Computed values

At the HISS level, an yttrium dopant on a lanthanum site (Y_La) in LaMnNP in P4/nmm (1/8 substitution) (remark: doubtful: the cell isn't fully relaxed) shows a density of states within about 0.4 eV of the Fermi level of 0.104 states/eV per atom, a spin polarisation near the Fermi level of -14.16 %, a net spin moment of the cell of 15.95 μB and a largest spin moment on one atom of 2.515 μB.

According to PBEsol, a neutral missing rhodium atom (v_Rh) in RhSi2Ti2 in P4/mbm (supercell of 30 atoms) has a density of states within about 0.4 eV of the Fermi level of 0.629 states/eV per atom.

At the optB86b-vdW level, Mo2NbSe8Ti in Pmm2 shows a density of states within about 0.4 eV of the Fermi level of 0.607 states/eV per atom.

At the vdW-DF-cx level, a neutral Ca vacancy in CaLaAl2Si2 in P-3m1 (24-atom cell) shows a density of states within about 0.4 eV of the Fermi level of 0.451 states/eV per atom.

At the rev-vdW-DF2 level, a neutral hydrogen interstitial defect (H_i) in S3Se5TaW3 in P3m1 (supercell of 36 atoms) shows a density of states within about 0.4 eV of the Fermi level of 0.168 states/eV per atom.

At the PBEsol level, neutral palladium on the germanium site (Pd_Ge) (next to 4 Pd and 5 Pt) in Ge2PdPt3 in Pmc21 (supercell of 24 atoms) shows a density of states within about 0.4 eV of the Fermi level of 0.433 states/eV per atom.

According to LDA, a neutral hydrogen interstitial defect (H_i) in Fe2S2Tl in I4/mmm (supercell of 25 atoms) has a density of states within about 0.4 eV of the Fermi level of 0.557 states/eV per atom.

According to LDA, a zinc dopant on a silver site (Zn_Ag) in Ag2Ti3 in I4/mmm (1/18 substitution) has a density of states within about 0.4 eV of the Fermi level of 1.091 states/eV per atom.

At the r2SCAN+rVV10 level, a gold dopant on a rhodium site (Au_Rh) (next to 4 Rh, 8 Ti and 2 V) in Rh5Ti6V in C2/m (1/15 substitution) shows a density of states within about 0.4 eV of the Fermi level of 0.868 states/eV per atom.

According to PBEsol, a palladium dopant on a vanadium site (Pd_V) in L12 Ir3V (1/8 substitution) has a density of states within about 0.4 eV of the Fermi level of 0.738 states/eV per atom.

At the r²SCAN level, Ti5Te in Cmmm shows a density of states within about 0.4 eV of the Fermi level of 1.146 states/eV per atom.

At the PBEsol level, Ta in Im-3m shows a density of states within about 0.4 eV of the Fermi level of 1.327 states/eV per atom.

According to r2SCAN+D3(BJ)-ATM, Pt4RhTa5 in P4/mmm has a density of states within about 0.4 eV of the Fermi level of 0.591 states/eV per atom.

At the rMS-RPBEl level, a sodium dopant on a hafnium site (Na_Hf) (4-fold site) in Ge2Hf3 in P4/mbm (1/18 substitution) shows a density of states within about 0.4 eV of the Fermi level of 0.581 states/eV per atom.

At the AM05 level, a neutral missing copper atom (v_Cu) in AuCu2Mg in P4/mmm (supercell of 32 atoms) shows a density of states within about 0.4 eV of the Fermi level of 0.302 states/eV per atom.

According to HSE06, Si substituting for Al in Pt3Al in Pm-3m (1 in 8) has a density of states within about 0.4 eV of the Fermi level of 0.465 states/eV per atom.

At the LDA level, a tin dopant on a vanadium site (Sn_V) (7-fold site) in S4V5 in I4/m (1/15 substitution) shows a density of states within about 0.4 eV of the Fermi level of 0.743 states/eV per atom.

According to PBEsol, In substituting for Ge (next to 1 C) in SnGe4C in Cm (6.25% In) has a density of states within about 0.4 eV of the Fermi level of 0.154 states/eV per atom.

According to LDA, ZrNbSb in Pnma has a density of states within about 0.4 eV of the Fermi level of 0.518 states/eV per atom.

According to r²SCAN, a mercury dopant on an aluminum site (Hg_Al) in AlCu2Ni in P4/mmm (1/8 substitution) has a density of states within about 0.4 eV of the Fermi level of 0.398 states/eV per atom.

According to r²SCAN, a platinum dopant on a cobalt site (Pt_Co) in Al4CoRu3 in P4/mmm (1/4 substitution) has a density of states within about 0.4 eV of the Fermi level of 0.613 states/eV per atom.

At the optB86b-vdW level, Pt2Sn3 in P63/mmc shows a density of states within about 0.4 eV of the Fermi level of 0.339 states/eV per atom.

According to HSE06, Bi substituting for Si in IrPtSi in F-43m (1 in 8) has a density of states within about 0.4 eV of the Fermi level of 0.256 states/eV per atom.

According to PBEsol, a ruthenium dopant on a rhodium site (Ru_Rh) in NbNi2Rh in Pmmn (1/8 substitution) has a density of states within about 0.4 eV of the Fermi level of 0.681 states/eV per atom.